Al5Be4Co3O16 (space group Pm, #6) by r2SCAN+U => net magnetization 0.00 μB per atom
Ca2Cu5Co4AuGe4O24 (space group P222) by DFT-HSE06 => maximum on-site magnetic moment 0.74 Bohr magnetons, magnetization 0.06 T
As2MgMn2O2Sr2 (space group I4/mmm, #139) by r2SCANh => energy gap at the r²SCANh level 1.68 eV, ΔEg (smallest vertical gap minus band gap, r²SCANh) 0.02 eV
Ba2CoCu2N2 (space group Cmce, #64) by DFT-PBEsol => compression modulus 73 GPa